Crystal; Space group; Case; Method; Result
SnZnO2; P4mm; at 2 GPa; PBE+D3(BJ); volume 15.6 Å³ per atom
Na2FeO3; Cmc21; +1% biaxial strain in the (001) plane; PBE0; largest spin moment on one atom 3.289 μB